## Y3ScGaInN6 (Cm)
DFT-PBEsol results
hole mass (harmonic mean over directions): 0.547 m_e

## monoclinic Ga2PAs(100) slab (C2/m), film 13.1 angstroms in thickness
SCAN results
electron affinity: 4.44 eV

## Bi3SbSeTe5 (Cm), (010) surface, 8.6 Å film
DFT-PBE results
surface energy: 0.26 J/m2

## rhombohedral TaHfC2(11-20) slab (R-3m), film 4.8 angstroms in thickness
PET-OMAD-S (machine-learned potential) results
surface energy: 3.84 J/m2

## PbSb2O6-type calcium metaantimonate
MACE-MPA-0+D3(BJ) (machine-learned potential) results
energy of formation: -2.17 eV/atom

## orthorhombic PtTiSi2 (Pmn21), point defect Ge_{Si} (site 1 of 2), 25% Ge-doped
r²SCAN+rVV10 results
density of states within about 0.4 eV of the Fermi level: 0.376 states/eV per atom

## B2CSe (R3m), sheet, 2 layers
r²SCAN+rVV10 results
electron affinity: 3.41 eV

## GaInTe2, two-dimensional structure
HSE03 results
ionization energy: 5.68 eV

## trigonal Cd2SeTe(11-20) slab (P3m1), film 4.5 angstroms in thickness
DFT-r2SCAN results
mean distance to the nearest neighbour: 2.633 Å
distance between the film's outermost nuclei: 2.997 Å
shortest distance between two atoms: 2.584 Å

## tetragonal CuCoHf2 (P4/mmm), point defect Hf_{Co}⁰, 32-atom supercell
DFT-PBEsol results
density of states within about 0.4 eV of the Fermi level: 0.950 states/eV per atom
spin polarisation near the Fermi level: 1.03 %
net spin moment of the cell: 0.867 μB
largest spin moment on one atom: 0.367 μB

## α-quartz silicon(IV) oxide (P3221), point defect V_{O}⁰, 27-atom supercell
HSE06@PBE results
calculated widest gap near the Fermi level: 6.847 eV
calculated gap between filled and empty levels: 6.847 eV
observed: undoped SiO2 (hexagonal, P3121): band gap 8.9 eV (direct)

## rhombohedral In2PSb (R3m), point defect Cd_{In} (next to 1 P and 3 Sb), on 1 of 14 sublattice sites
DFT-PBEsol results
density of states within about 0.4 eV of the Fermi level: 0.133 states/eV per atom

## cubic rubidium trifluorocadmate (Pm-3m)
RPBE results
longitudinal speed of sound in a polycrystal: 3.982 km/s
transverse speed of sound in a polycrystal: 2.021 km/s
elastic Debye temperature: 253.5 K
observed: longitudinal speed of sound 4.387 km/s (perovskite (cubic), 298 K, Hill average from single-crystal constants, ultrasonic pulse), transverse speed of sound 2.274 km/s (cubic perovskite, 298 K, Hill average of single-crystal elastic constants, ultrasonic pulse), Debye temperature 294.5 K (perovskite (cubic), 298 K, from elastic constants, from room-temperature elastic constants, Hill average)

## tetragonal Pt2LaSi2(100) slab (P4/nmm), film 6.5 angstroms in thickness
DFT-PBE results
work function: 3.95 eV

## Sn2Cr, slab cut parallel to the (0001) plane, thickness of about 10 Å, with substitution of the outermost Cr by W
DFT-PBE results
net moment: 0.49 μB/atom

## CuPt-type Ga2AsSb, point defect H_{i}⁰, 28-atom simulation cell, with respect to the elemental phases
DFT-PBE results
defect formation energy: 1.21 eV